DFT results

compound; space group; case; functional; remark; ¹⁷O isotropic hyperfine coupling constant [MHz]; anisotropic part b of the ¹⁷O hyperfine interaction (A∥ = a_iso + 2b) [MHz]
rutile SnO2; P42/mnm; N on O's site next to Zn on Sn's site, charge +2, spin 1/2, about C1 symmetry, nucleus: O with 1 N at 1.36 Å and 2 Sn at 2.21 to 2.26 Å, 1.36 Å from the atom with the most spin; r2SCAN on HSE06 geometries; in a test radical the isotropic part was over 25% off the all-electron value; -14.7; -14.9
monoclinic hafnium(IV) oxide; P21/c, no. 14; In substitutional on Hf next to a Sc substitutional on Hf (In_{Hf}–Sc_{Hf}), charge -1, spin 1/2, about C1 symmetry, nucleus: O with 2 Hf at 2.01 to 2.12 Å and 1 In at 2.11 Å, 2.93 Å from the atom with the most spin; r2SCAN on HSE06 geometries; "a lower, rearranged state exists; in a test radical the isotropic part was over 25% off the all-electron value"; -6.61; -6.13
indium gallium zinc oxide; P2/m, no. 10; W substitutional on In next to a Zn-site vacancy (W_{In}–V_{Zn}), Ga and Zn ordered in rows, charge 0, spin 1/2, on the In site with 6 O at a mean 2.19 Å, about C1 symmetry, nucleus: O with 1 Ga at 1.92 Å, 2 In at 2.16 to 2.19 Å and 1 W at 2.60 Å, 2.6 Å from the atom with the most spin; DD-PBE0 on HSE06 geometries; "sensitive to the k-mesh; rough, as it's sensitive to the k-mesh"; -17.1; -1.47
MgO; Fm-3m; Na on Mg's site next to Na on Mg's site, charge 0, spin 1, about D2h symmetry, nucleus: O with 5 Mg at 2.04 to 2.12 Å and 1 Na at 2.19 Å, 3.15 Å from the atom with the most spin, mean of 4 alike; r2SCAN on HSE06 geometries; "HSE06, which gave the structure, may spread the hole too far; in a test radical the isotropic part was over 25% off the all-electron value"; -3.19; -2.96